Calculated properties

[DFT-HSE06] monoclinic CaH4SeO6 in C2/c, neutral vacant oxygen site (next to 1 Se), 24-atom supercell, referenced to the pure elements: formation energy = 1.18 eV
[DFT (LDA)] hexagonal Al2Rh in P-62m, (10-10) slab, film 18.4 angstroms in thickness: density of states within about 0.2 eV of the Fermi level = 0.381 states/eV per atom
[DFT-r2SCAN] orthorhombic TiNi6Si3Ge in Amm2: formation energy = -0.53 eV per atom
[PET-MAD-S 1.6 (machine-learned potential)] Hf2ZrSn2Se10 in P-1, neutral Se vacancy (next to 1 Sn and 2 Zr), 30-atom cell, from the pure elements (remark: doubtful: it includes the strain energy of another functional's geometry): formation energy = 1.90 eV
[DFT-PBEsol] monoclinic ordered In0.5GaAl0.5S3 in C2/c, neutral native indium interstitial, 40-atom supercell, referenced to the pure elements: formation energy = 1.96 eV
[DFT-PBEsol] monoclinic Ag2GeTe3 in Cc, (010) slab, film 6.7 angstroms in thickness: ionization potential = 5.08 eV
[HISS] trigonal Sn2TaS4Se2 in P-3m1, aluminum substituting for tin, 1/8 substitution: density of states within about 0.4 eV of the Fermi level = 0.240 states/eV per atom
[AM05] trigonal CuAuPdY3Mg3 in P3, neutral native yttrium interstitial, 27-atom supercell, referenced to the pure elements (remark: doubtful: it includes the strain energy of another functional's geometry): formation energy = 2.68 eV
[DFT-r2SCAN] hexagonal ordered V2Ge0.5Si0.5N in P-6m2, neutral helium interstitial defect, 32-atom supercell, referenced to the pure elements: formation energy = 4.67 eV
[r2SCAN+D3(BJ)-ATM] pyrite-type MgO2, (110) slab, film 6.8 angstroms in thickness: electron affinity = 2.37 eV
[TM] tetragonal NiCaCN in P4/nmm, (100) slab, film 10.3 angstroms in thickness: density of states within about 0.2 eV of the Fermi level = 0.435 states/eV per atom
[DFT-PBEsol] TbInS2 in C2/m: net magnetic moment = 1.50 μB per atom
[EAM (force field)] orthorhombic Pd4Pt5 in Immm, (001) slab, film 5.8 angstroms in thickness: surface energy = 2.13 J/m²
[DFT-r2SCAN] cubic Ni2GeO4 in Fd-3m, lead substituting for germanium, 1/4 substitution: net spin moment of the cell = 16 μB, largest spin moment on one atom = 1.663 μB
[r2SCAN+D3(BJ)+SOC] Zr4NbN4 in I4/m, (100) surface, 3.5 Å film (remark: doubtful: it includes the strain energy of another functional's geometry): surface energy = 2.50 J/m²
[HSE06@PBE] tetragonal ordered K3Zn0.5Cd0.5H5 in I-42m: calculated band gap = 4.68 eV